{"formula": "Be2C3", "sg": "No. 58", "xc": "PBEsol+D3(BJ)", "mean atomic volume [Å3/atom]": 7.9}
{"formula": "ZnCd2SeTe2", "sg": "No. 8", "xc": "HSE12s", "calculated smallest direct gap [eV]": 1.656}
{"formula": "WNb3", "sg": "No. 223", "xc": "PET-OMat-S (machine-learned potential)", "ΔH_f [eV per atom]": 0.04}
{"formula": "monoclinic CaGe2O5", "case": "-1% biaxial strain in the (001) plane", "expt.": "unstrained CaGe2O5 (phase not stated): density = 4.86 g/cm³", "xc": "r2SCAN meta-GGA", "cell parameter a [angstrom]": 6.493, "b [angstrom]": 8.699, "lattice constant c [angstrom]": 6.897, "crystal density [g/cc]": 4.899, "mean NN distance [angstrom]": 1.833, "min. Ca–1NN distance [angstrom]": 2.271}
{"formula": "CuAuCa2P2", "sg": "No. 187", "case": "+0.5% biaxial strain in the (10-10) plane", "xc": "SevenNet-0 (machine-learned potential)", "lowest zone-center optical phonon frequency (negative if imaginary) [cm-1]": 31.53}
{"formula": "CdMgO2", "sg": "No. 166", "xc": "LDA+U", "remark": "without LO-TO splitting", "top zone-centre optical mode [cm-1]": 511}
{"formula": "LaRbSe2", "sg": "No. 164", "xc": "G0W0+BSE", "remark": "doubtful", "electron–hole binding energy of the lowest direct excitonic state [eV]": 0.547, "photon energy of the first optically allowed exciton resonance [eV]": 3.538, "589 nm refractive index with excitonic contributions included": 2.350}
{"formula": "SnPb4Se3Te2", "sg": "No. 160", "xc": "TM", "calculated smallest direct gap [eV]": 0.411}